Sr₄TiCoO₈ (space group Cmmm), S replacing O (S_O) (next to 1 Co), 1 in 16 | DFT-HSE06 | theoretical max. energy gap near EF: 2.041 eV | theoretical energy separation between the highest filled and lowest empty states: 2.041 eV | total spin moment per cell: 2 μ_B | largest single-site spin moment (m_max): 1.020 μ_B